DFT results

r2SCAN+SOC run on TlCuS in P4/nmm, 2D form, 1 layer finished: electron affinity χ = 2.5 eV
HSE12s run on Zn3S2Se in Cmc21, (110) facet, 3.8 Å film finished: theoretical band gap = 4.2 eV
DFT-PBEsol run on ordered Cd0.25Zn0.125Hg0.625S0.75Se0.25 in P1 finished: average bond length from Hg to its 4 closest atoms = 2.580 Å
DFT-PBEsol run on Sc3Hf9Al23Ga in Cm finished: DOS within ~0.4 eV of EF = 0.369 states/eV per atom
MS0 run on Ba2CdZnO2S2 in P3m1 finished: theoretical widest DOS gap near the Fermi level EF = 2.614 eV, theoretical gap between the highest occupied and lowest unoccupied levels = 2.614 eV
DFT (LDA) run on ordered Mg0.5Zn0.5S in P-4m2, neutral V_Zn center, under +1.5% of biaxial strain in the (001) plane, 32-atom cell, from the pure elements (remark: doubtful) finished: E_f = 4.6 eV
DFT-HSE06 run on ordered Cd0.5Hg0.5Te in P3m1 finished: theoretical widest DOS gap near the Fermi level EF = 0.560 eV, theoretical gap between the highest occupied and lowest unoccupied levels = 0.560 eV
rMS-RPBEl run on Ba2Au4Zn3Ga in P-4m2 finished: DOS within ~0.4 eV of EF = 0.455 states/eV per atom
DFT-r2SCAN run on MoPd6Zn in P4/mmm, neutral Mo_Zn center, 32-atom cell, from the pure elements finished: E_f = 2.5 eV
HSE03 run on Y2BiO2 in I4/mmm, N_O center, 1 in 10 (remark: doubtful) finished: DOS within ~0.4 eV of EF = 0.124 states/eV per atom
DFT-PBEsol run on Na3LiBe4Sb4 in I4mm finished: E_form = -0.2 eV/atom
DFT-r2SCAN run on Sr2PdCuAs2 in P-6m2, (11-20) facet, 4.2 Å film finished: average distance from each atom to its closest neighbor = 2.546 Å, z_max − z_min of the slab's atomic positions = 2.057 Å, minimum nearest-neighbour distance = 2.295 Å
DFT-HSE06 run on VPd3 in Pm-3m, Be substituting for Pd, 1 in 24 (remark: doubtful) finished: total magnetic moment per cell = 15.38 Bohr magnetons
DFT-r2SCAN run on Ta3Cr in P4/mmm finished: DOS within ~0.2 eV of EF = 1.188 states/eV per atom, avg. Fermi velocity vF = 4.336 10⁵ m/s
DFT-PBEsol run on PbSn5Se2S4 in C2 (remark: doubtful: the cell and its end members may not have kept one structure) finished: enthalpy of mixing ΔH_mix from the C2/m end members PbSn5Se6 and PbSn5S6 = 5.767 meV per atom
DFT-r2SCAN run on Y2Sc4Ge3O2 in I4/mmm, Si substituting for Ge (9-fold site), 16.7% Si finished: DOS within ~0.4 eV of EF = 0.499 states/eV per atom
HSEsol run on Ti2Pt2In, (100) film, about 7 Å thick (on the ordered crystal's own axes), with Pd for the outermost Pt finished: electron work function = 3.9 eV
HISS run on Mo2N3 in Cm, (010) facet, 12.8 Å film finished: electron affinity χ = 4.1 eV
r2SCAN+rVV10 run on Co3PdNi2 in P3m1, (11-20) facet, 6.3 Å film finished: electron work function = 4.5 eV
DFT-HSE06 run on In3Sn in Pm-3m, neutral Sn_In center, 32-atom cell (remark: doubtful) finished: DOS within ~0.4 eV of EF = 0.469 states/eV per atom
DFT-PBEsol run on Nb5Si3 (pentaniobium trisilicide) in Fmmm, Ga_Si center (9-fold site), 1 in 12 finished: energy of substitution = 0.9 eV
rev-vdW-DF2 run on Zr3CuAl3Ge2 in P-62m finished: DOS within ~0.4 eV of EF = 0.367 states/eV per atom
HISS run on RuFeP4 in P2/m, (110) facet, 9.7 Å film finished: theoretical band gap = 0.3 eV
r2SCAN+D3(BJ) run on WMoS3Se in Pmn21, sheet, 3 layers (remark: doubtful) finished: valence band maximum below the vacuum level = 5.8 eV